First-principles data

We ran r²SCAN+rVV10 on initially bare rutile TiO2(110), after replacing 1.7 O per nm² by S (1.15 nm² cell) (remark: from a provisional projection; sensitive to the slab's thickness) and found that its mean ICOHP of the intact Ti–O back bonds before modification, for surface Ti bonded to 1 S of the added atoms is -4.13 eV and its back-bond strength as mean ICOHP after modification, intact Ti–O bonds of surface Ti bonded to 1 added S is -4.39 eV.
When an initially bare Y2O3(111) slab in the bixbyite structure with 0.5 O/nm² removed and 2 Br added in place of each (periodic surface cell, 1.94 nm² in area) is calculated with r²SCAN+rVV10 (remark: from a provisional projection), the mean ICOHP of the intact Y–O back bonds before modification, for surface Y bonded to 1 Br of the added atoms is -3.67 eV and the back-bond strength as mean ICOHP after modification, intact Y–O bonds of surface Y bonded to 1 added Br is -3.74 eV.